According to DFT-r2SCAN, an O atom (bonded to 3 In and 1 Zn at 2.15 to 2.19 Å) in low-density non-crystalline InGaZnO4 (mass density 5.53 g/cm³) (quenched, defect-free, sample ID 8) (remark: such values missed their lab check; a learned potential made the glass) has a ¹⁷O quadrupole coupling constant (C_Q) of 4.77 MHz and an EFG asymmetry parameter η of 0.43.